Simulation summary

Task: estimate the RPBE result for the Σ17 (410)[001] symmetric tilt grain boundary in fcc Cu (loaded normal to the GB at 0 K, lateral dimensions fixed, 54-site bicrystal, minimum width 3.6 Å, GB spacing 12 Å, 450 eV cutoff, strain relative to the clean bicrystal length, tension positive).
Answer: normal component of stress at 13.5% extension 10.8 GPa

Q: What does PBEsol give for a perfect crystal of bcc Mo (pulled normal to (110) at 0 K with the lateral lattice held and no shear, in its smallest cell, which allows no slip, tension positive)?
A: The normal component of stress at 18% extension is 42.4 GPa, the normal component of stress at 21% extension is 44.8 GPa, the normal component of stress at 24% extension is 46.1 GPa, the normal component of stress at 27% extension is 46.7 GPa, the normal component of stress at 28.5% extension is 46.7 GPa and the normal component of stress at 29.25% extension is 46.7 GPa.